DFT results

Compound; System; Functional; Remark; Result
Ni adatom on free-standing single-layer hexagonal BN with a four-atom vacancy (one N plus its three nearest neighbours) whose 6 rim atoms are singly H-terminated; -; rev-vdW-DF2 on r2SCAN+rVV10 geometries; the same calculation in r2SCAN+rVV10 missed its lab check; "energy relative to the free atom (at the transition state for passing through) -0.69 eV; energy relative to an adatom on the pristine sheet (at the transition state for passing through) 0.42 eV"
one Se atom on free-standing monolayer 1H-MoS₂ with two S vacancies, one in each face and as close as they can be; -; rev-vdW-DF2 on r2SCAN+rVV10 geometries; "r2SCAN+rVV10 missed the one such barrier measured; bonds of the sheet break open; partly strain, at r2SCAN+rVV10's lattice constant"; "energy relative to the free atom (at the transition state for passing through) -1.43 eV; energy relative to an adatom on the pristine sheet (at the transition state for passing through) 0.21 eV"
one S atom on free-standing pristine monolayer 1H-WSe2; -; rev-vdW-DF2 on r2SCAN+rVV10 geometries; "r2SCAN+rVV10 missed the one such barrier measured; bonds of the sheet break open; the guest pulls one of the sheet's atoms from its place; partly strain, at r2SCAN+rVV10's lattice constant"; energy relative to the free atom (at the transition state for passing through) 1.99 eV
1T-TiS₂ monolayer, free-standing, with adjacent upper-face and lower-face S vacancies at minimum separation and one Ca atom; -; rev-vdW-DF2 on r2SCAN+rVV10 geometries; "the same calculation in r2SCAN+rVV10 missed its lab check; includes a lasting relaxation of the sheet; the empty opening is metastable; the highest hop lies on one face, not in the crossing"; "energy relative to the free atom (at the transition state for passing through) -2.70 eV; energy relative to an adatom on the pristine sheet (at the transition state for passing through) 1.91 eV"
1T-PtS₂ monolayer, free-standing, with adjacent upper-face and lower-face S vacancies at minimum separation and one V atom; -; HSE06+rVV10 on r2SCAN+rVV10 geometries; "the same calculation in r2SCAN+rVV10 missed its lab check; may not be converged; the empty opening is metastable"; energy relative to the free atom (at the transition state for passing through) -4.08 eV
one Cl atom on free-standing monolayer 1H-WS₂ with two S vacancies, one in each face and as close as they can be; -; HSE06-D3(BJ) on r2SCAN+rVV10 geometries; "r2SCAN+rVV10 missed the one such barrier measured; bonds of the sheet break open; partly strain, at r2SCAN+rVV10's lattice constant"; "energy relative to the free atom (at the transition state for passing through) 0.19 eV; energy relative to ½ Cl2 (at the transition state for passing through) 1.50 eV; energy relative to an adatom on the pristine sheet (at the transition state for passing through) 0.95 eV"
one N atom on free-standing graphene with a four-atom hole (one C and its three neighbours); -; r2SCAN+rVV10; "not checked against measurements; roughly relaxed, and needn't be a minimum or a saddle"; energy relative to the free atom (held at the neck of the widest channel) 1.79 eV
one B atom on free-standing monolayer 1H-MoS₂ with two S vacancies, one in each face and as close as they can be; -; r2SCAN+rVV10; "r2SCAN+rVV10 missed the one such barrier measured; bonds of the sheet break open"; "energy relative to the free atom (at the transition state for passing through) -4.89 eV; energy relative to an adatom on the pristine sheet (at the transition state for passing through) -2.10 eV"
single C atom on freestanding pristine 1L h-BN; -; HSE06-D3(BJ) on r2SCAN+rVV10 geometries; "r2SCAN+rVV10 missed the one such barrier measured; bonds of the sheet break open; partly strain, at r2SCAN+rVV10's lattice constant"; energy relative to the free atom (at the transition state for passing through) 0.95 eV
one Se atom on free-standing monolayer h-BN with a 21.8° tilt boundary of pentagons and heptagons, with B-B bonds; the relaxed defect's two sides differ, and one is called the upper; r2SCAN+rVV10; "r2SCAN+rVV10 missed the one such barrier measured; bonds of the sheet break open"; "energy relative to the free atom (at the transition state for passing through) 3.07 eV; energy relative to an adatom on the pristine sheet (at the transition state for passing through) 3.52 eV"